r2SCAN run on monoclinic BK2LiO3 [C2] (remark: signs depend on the cell's orientation) finished: piezoelectric constant e14 = -0.15 C/m2, piezoelectric constant e16 = -0.03 C/m2, piezoelectric constant e21 = 0.02 C/m2, piezoelectric constant e22 = -0.02 C/m2, piezoelectric constant e23 = 0.03 C/m2, piezoelectric constant e25 = 0.13 C/m2
r2SCAN+rVV10 and r2SCAN run on triclinic InPS3Se [P1] (remark: signs depend on the cell's orientation) finished: piezoelectric constant e11 = 0.03 C/m2, piezoelectric constant e12 = -0.01 C/m2, piezoelectric constant e13 = -0.01 C/m2, piezoelectric constant e14 = -0.02 C/m2, piezoelectric constant e15 = 0.00 C/m2, piezoelectric constant e16 = 0.01 C/m2
r2SCAN run on monoclinic CuGaSTe [Cc] (remark: signs depend on the cell's orientation) finished: piezoelectric constant e11 = -0.15 C/m2, piezoelectric constant e12 = -0.03 C/m2, piezoelectric constant e13 = -0.06 C/m2, piezoelectric constant e15 = 0.05 C/m2, piezoelectric constant e24 = -0.06 C/m2, piezoelectric constant e26 = 0.04 C/m2
r2SCAN+rVV10 and r2SCAN run on tetragonal Ba2BiOSbSr2 [I4mm] (remark: signs depend on the cell's orientation) finished: piezoelectric constant e15 = 0.02 C/m2, piezoelectric constant e31 = -0.04 C/m2, piezoelectric constant e33 = 1.02 C/m2